Calculated properties

Within rev-vdW-DF2, CH3CH2CH3 adsorbed on Si-terminated Mo5Si3(110) is found to have a C-C bond length within the adsorbate of 1.53 Å.

Within rev-vdW-DF2, CH3CH2CH3* on mixed Ru/Si-terminated RuSi(110) (CsCl structure) is found to have a C-C bond length within the adsorbate of 1.52 Å.

Within rev-vdW-DF2, Al(Me-amd)Cl adsorbed on Al/Ni-terminated NiAl(110) (Me-amd: N,N'-dimethylacetamidinate) is found to have a C-C bond length within the adsorbate of 1.49 Å and a Al-Cl bond length within the adsorbate of 2.16 Å.

BH2N(C(CH3)(NCH3))(CH3) adsorbed at the (111) facet of Rh was studied in rev-vdW-DF2, where its C-C bond length within the adsorbate equals 1.50 Å.

Within rev-vdW-DF2, CH3CH2CH2CH3 adsorbed on Si-terminated TiSi2(111) (Strukturbericht C54) is found to have a C-C bond length within the adsorbate of 1.53 Å.

Within rev-vdW-DF2, CH3CH2CH3 adsorbate on Mo3Si(110), Si-terminated is found to have a C-C bond length within the adsorbate of 1.52 Å.